[r2SCAN+U] Sr3NiO5 (C2/c): theoretical density = 5.38 g/cm^3, E_hull (compound itself excluded from the hull) = 12 meV/atom